Simulation summary

Compound, Method, Remark, 0 K thermochemical threshold energy [eV]
gas-phase ion-pair formation e⁻ + GaMe(NCO) → Ga(NCO)⁻ + CH3⁺ + e⁻, B2GP-PLYP-D3(BJ)//ωB97X-D3(BJ), not checked against measurements, 10.37
gas-phase ion-pair formation e⁻ + Al(EtCp)Me → Al(EtCp)⁺ + CH3⁻ + e⁻, PBE0-D3(BJ)//ωB97X-D3(BJ), not checked against measurements, 8.48